We ran TM on a (110)-cut slab of MgYAuAg (with a thickness of about 7 Å) and found that its work function is 3.51 eV.
We ran rVV10 on a (11-20)-oriented surface of CaGeSeO6 (P312) (9.8 Å thick film) (remark: doubtful: it includes the strain energy of another functional's geometry) and found that its surface energy is 1.14 J/m².